{"formula": "Si (silicon)", "sg": "Fd-3m", "case": "substitutional O on the Si site at a perfect 60° dislocation, Burgers vector 1/2⟨110⟩, line along ⟨110⟩, glide plane (111), core structure: glide set, with a 5/7 ring and its core atoms paired along the line, one defect per 15.4 Å of line", "xc": "r²SCAN", "nearest-neighbour distance of O in the bulk, charge state 0 [Å]": 1.69, "Löwdin charge of O in the bulk, charge state 0 [e]": -0.78, "relaxation volume in the bulk, charge state 0 [Å³]": -13.0}